DFT results

r2SCAN+rVV10 gives H2O adsorbed on a full inhibitor layer of ethanol (bound by EtOH → C2H5O* + ½ H2; 4.7 per nm²) on clean (111) facet of Cu (1.48 nm² periodic slab model) (remark: includes a rearrangement of the surface) a shortest distance from the molecule's O to the surface's Cu of 2.11 angstrom, a shortest distance from the molecule's H to the surface's O of 1.60 angstrom, a maximum adsorption-induced O–H bond stretching in the molecule of 4 % and a Bader charge of the adsorbate of 0.01 e.